ordered CuTe0.125Se0.375S0.5 (space group P1) by GGA-PBEsol => density 5.782 g/cm³, mean distance to the nearest neighbour 2.267 Å, lattice constant a 5.196 Å, lattice constant b 7.604 Å, lattice constant c 8.567 Å, mean distance from Te to its 4 nearest neighbours 2.543 Å
ordered Al0.5In1.5O3 (space group Cm) by GGA-PBEsol => hole mass (harmonic mean over directions) 1.547 m_e, energy of mixing from In2O3 and Al2O3 in the C2/m structure 79.00 meV/atom
Zn4Cu3Ti (space group P4/mmm), copper-site palladium (Pd_{Cu}) (site 3 of 3), 1 in 12 by HSE (remark: doubtful: it includes the strain energy of another functional's geometry) => substitution energy -0.84 eV
VZrSb, (100) thin film, about 8 Å thick (on the ordered crystal's own axes) by PBEsol+DMFT => calculated band gap 0.00 eV
Al2TeSe4(101) surface (space group I4/m), 9.7 Å film by HSE => ionization potential 6.25 eV
VTaSi(001) surface (space group Pnma), 11.8 Å film by SCAN+rVV10 => density of states within about 0.2 eV of the Fermi level 0.584 states/eV per atom
BiSnAu (space group R3) by MACE-MPA-0 (machine-learned potential) => elastic constant C44 12.46 GPa, highest zone-centre vibration of the computed cell 120.9 cm⁻¹, Poisson's ratio (Hill average) 0.418, longitudinal speed of sound in a polycrystal 2.267 km/s, transverse speed of sound in a polycrystal 0.853 km/s, elastic Debye temperature 95.14 K
ZnCaBaSe3 (space group Cmcm), neutral barium vacancy (V_{Ba}), 36-atom cell by HSE (remark: doubtful: the run may have ended in a false, metastable or unconverged electronic or spin state) => calculated widest gap near the Fermi level 2.685 eV
Zr5Pb3As (space group P63/mcm), neutral Pb-on-Zr antisite (7-fold site), 36-atom cell by r²SCAN => density of states within about 0.4 eV of the Fermi level 0.503 states/eV per atom
SnIn2Pd2RhY3 (space group Cm), neutral yttrium-on-indium antisite (Y_{In}), 27-atom cell by v2-sregTM => density of states within about 0.4 eV of the Fermi level 0.606 states/eV per atom
AlCr4W (space group F-43m), neutral tungsten-on-chromium antisite (W_{Cr}), 24-atom cell by SCAN+rVV10 => density of states within about 0.4 eV of the Fermi level 0.581 states/eV per atom
CaAl2O4 (monocalcium aluminate) (space group P2_1/m), calcium-site molybdenum (Mo_{Ca}), 1 in 4 by r²SCAN => net spin moment of the cell 4 μB, largest spin moment on one atom 2.426 μB
Al5Zn3 (space group R-3m) by BEEF-vdW => energy of formation 0.03 eV per atom
Mn3Zr3Ge2Si(10-10) surface (space group P-62m), 5.7 Å film by HSEsol => density of states within about 0.2 eV of the Fermi level 0.537 states/eV per atom, spin polarisation near the Fermi level -30.35 %, largest spin moment on one atom 3.793 μB
ordered Fr4HgAs0.5P1.5 (space group Pm) by GGA-PBEsol (remark: doubtful: it relaxed to a cell whose proportions differ from the given one's by over 8%) => energy of mixing from Fr4HgP2 and Fr4HgAs2 in the R-3m structure 0.487 meV/atom
Al6Ir5 (space group Immm) by SevenNet-0 (machine-learned potential) => volume 14.7 Å³ per atom
Pd2BaP4 (space group I4/mmm), phosphorus-site sulfur (S_{P}), 1 in 16 by BLYP (remark: doubtful: it includes the strain energy of another functional's geometry) => substitution energy 0.50 eV
Cu3Au-type Ir3Ti, iridium-site tungsten (W_{Ir}), 8.33% W by PBEsol+DMFT => largest lasting moment of a d shell in the paramagnet 0.059 μB, largest instantaneous moment of a d shell 1.564 μB
ordered BiOCl0.5Br0.5 (space group P4mm) by HSE06@PBE => calculated smallest direct gap 3.662 eV
UCuAs2 (space group P4/nmm) by BEEF-vdW => density of states within about 0.4 eV of the Fermi level 1.258 states/eV per atom, spin polarisation near the Fermi level 79.58 %, largest spin moment on one atom 2.215 μB
InGaZnO4 (IGZO) (space group R3m), (11-20)-oriented surface, 8.3 Å film by HSE06+D3(BJ) => calculated smallest direct gap 3.140 eV [expt.: bulk InGaZnO4 (R-3m): band gap = 3.5 eV (single crystal)]
1T-hafnium ditelluride (space group P-3m1), hafnium-site strontium (Sr_{Hf}), 1 in 9 by rVV10 => density of states within about 0.4 eV of the Fermi level 0.307 states/eV per atom
CuPd2Ta (space group I4/mmm), neutral copper-on-palladium antisite (Cu_{Pd}), 32-atom cell by r2SCAN+D3(BJ)-ATM => density of states within about 0.4 eV of the Fermi level 0.556 states/eV per atom
CrLiCs2Br6(10-10) surface (space group P-3m1), 12.9 Å film by HSE => net moment 0.30 μB per atom
ordered TaW0.5Mo0.5Co4 (space group P3m1), tantalum-site niobium (Nb_{Ta}) (next to 12 Co, 3 Ta and 1 W), 1 in 6 by r²SCAN => density of states within about 0.4 eV of the Fermi level 1.118 states/eV per atom, spin polarisation near the Fermi level -26.77 %, net spin moment of the cell 42.78 μB, largest spin moment on one atom 1.822 μB
Cd2MgS3(100) surface (space group Cmc2_1), 18.4 Å film by HSEsol+SOC (remark: doubtful: it includes the strain energy of another functional's geometry) => surface energy 0.44 J/m²
CuAgBa2O4 (space group P4/mmm) by HSE => calculated band gap 0.00 eV
Ga6ScLa (space group P4/mmm), gallium-site germanium (Ge_{Ga}) (next to 8 Ga, 2 La and 2 Sc), 1 in 24 by GGA-PBEsol => substitution energy -0.07 eV
Te2Se (space group R3m) by r2SCAN+D4 => energy of formation 0.05 eV per atom
AlTi8(001) surface (space group I4/mmm), 3.9 Å film by HSE03 => calculated band gap 0.00 eV
K2H2FeOF5 (space group C2/c) by HSE => calculated widest gap near the Fermi level 5.056 eV, calculated gap between filled and empty levels 5.056 eV, largest spin moment on one atom 4.243 μB
stibnite antimony trisulfide (space group Pnma), antimony-site germanium (Ge_{Sb}) (3-fold site), 1 in 16 by r²SCAN => calculated widest gap near the Fermi level 0.774 eV, calculated gap between filled and empty levels 0.521 eV [expt.: undoped Sb2S3 (antimonite, Pnma): band gap = 1.7 eV]